Simulation summary

rev-vdW-DF2//r2SCAN+rVV10 predicts that MoCl5 adsorbed on a full inhibitor layer of butanethiol (bound by BuSH → C4H9S* + ½ H2; 5.9 per nm²) on clean (110) surface of molybdenum (simulation cell cross-section 1.54 nm²) (remark: not checked against measurements; it binds more strongly between the inhibitors; the adsorbed precursor is ionized, so this holds only at about one per cell) has an E<sub>ads</sub> of the molecule (negative = bound) of -1.33 eV. optB88-vdW//r2SCAN+rVV10 gives MoO2Cl2 adsorbed on a full inhibitor layer of butyltrihydroxysilane (bound by Si(nBu)(OH)3 → SiC4H11O3* + ½ H2; 5.6 per nm²), less one molecule per cell, on bare TiN(100) slab (simulation cell cross-section 1.78 nm²) (remark: not checked against measurements; includes a rearrangement of the surface; it binds more strongly between the inhibitors) an E<sub>ads</sub> of the molecule (negative = bound) of -1.04 eV. optB88-vdW//r2SCAN+rVV10 gives MoO2Cl2 adsorbed on a full inhibitor layer of (dimethylamino)trimethylsilane (bound by SiMe3(NMe2) + H* → SiC3H9* + C2H7N; 2.8 per nm²), less one molecule per cell, on a-SiO<sub>2</sub> with a surface OH coverage of 4.1 per nm² (simulation cell cross-section 1.45 nm²) (remark: not checked against measurements; one patch of a glass that a learned potential made; the slab has a lower form) an E<sub>ads</sub> of the molecule (negative = bound) of -0.53 eV. optB88-vdW//r2SCAN+rVV10 predicts that trimethylaluminium adsorbed on a full inhibitor layer of (dimethylamino)trimethylsilane (bound by SiMe3(NMe2) + H* → SiC3H9* + C2H7N; 2.7 per nm²), less one molecule per cell, on amorphous Al2O3 with 7.2 OH per nm² (1.11 nm² cell) (remark: not checked against measurements; one patch of a glass that a learned potential made; the slab has a lower form) has an E<sub>ads</sub> of the molecule (negative = bound) of -1.84 eV.